With HSE06, we obtain for elpasolite Rb2NaAlF6 a computed bandgap energy of 9.46 eV.

With HSE06, we obtain for ZnMoN2 in P63mc a computed bandgap energy of 0.80 eV.

Calculations on Co3Al2B2 in Cmmm with r2SCAN yield a computed bandgap energy of 0.00 eV.

With HSE06, we obtain for K3Ni2SbO6 in C2/m a computed bandgap energy of 4.26 eV.

With HSE06, we obtain for MgSc2GaTiN5 in P3m1 a computed bandgap energy of 1.72 eV.

Calculations on Ce2Mn3CoB12 in Pmm2 with HSE06 yield a computed bandgap energy of 0.00 eV.

With HSE06, we obtain for Th2COTe in I-4m2 a computed bandgap energy of 1.53 eV.

With HSE06, we obtain for Co2O(PO4) in C2/c a computed bandgap energy of 2.33 eV.

Calculations on Mg2SeBr2 in R-3m with HSE06 yield a computed bandgap energy of 4.02 eV.

Calculations on Li4CrNbW2O12 in P1 with r²SCAN+U yield a computed bandgap energy of 2.28 eV.

With HSE06, we obtain for FeRuO4 in P21212 a computed bandgap energy of 1.50 eV.

Calculations on Mg2HgCdTe4 in Pmn21 with HSE06 yield a computed bandgap energy of 1.93 eV.

With HSE06, we obtain for HgCdO2 in R-3m a computed bandgap energy of 1.93 eV.

Calculations on β-boron oxide with QSGW yield a computed bandgap energy of 13.49 eV. In experiments on B2O3 (phase not stated), the band gap is 9.0 eV.

Calculations on Zn3ZrO5 in Pc with r2SCAN yield a computed bandgap energy of 1.53 eV.

Calculations on boron sulfide in I213 with DD-r²SCANH yield a computed bandgap energy of 6.66 eV. Experimentally, B2S3 (phase not stated) has a band gap of 3.7 eV.

Calculations on Li6Ni2CuN3 in P-3m1 with r2SCAN yield a computed bandgap energy of 0.00 eV.

Calculations on La3YO6 in C2/m (start: r²SCAN) with GW (G₀W₀@r²SCAN) yield a computed bandgap energy of 5.76 eV.

Calculations on Y2BiO5 in P-1 with r²SCAN+rVV10 yield a computed bandgap energy of 1.17 eV.

Calculations on CaNiMoO6 in P-1 with r²SCAN+U yield a computed bandgap energy of 0.00 eV.

Calculations on GdHBr in R-3m with HSE06 yield a computed bandgap energy of 0.00 eV.

Calculations on GaTi2SbO8 in P2/c with r²SCANh yield a computed bandgap energy of 4.14 eV.

Calculations on CeYO3 in Pnma with r2SCAN yield a computed bandgap energy of 0.86 eV.

Calculations on NaInSe2 in R-3m with an optimally tuned hybrid with spin-orbit coupling yield a computed bandgap energy of 2.12 eV.